1. cubic Sc4Sb3Se (space group No. 221): r2SCAN D(E) averaged from about 0.2 eV below to about 0.2 eV above EF 0.291 states/eV per atom, Voigt–Reuss–Hill shear modulus 44.98 GPa, Hill Young's modulus EH 112.1 GPa, second-order elastic constant C11 167.5 GPa, second-order elastic constant C12 26.67 GPa, second-order elastic constant C44 33.06 GPa
2. cubic Sn2Ag (space group No. 225), same cell size and shape as CuSn2: PBEsol (remark: doubtful) D(E) averaged from about 0.2 eV below to about 0.2 eV above EF 0.445 states/eV per atom, average band velocity magnitude at EF 11.16 10⁵ m/s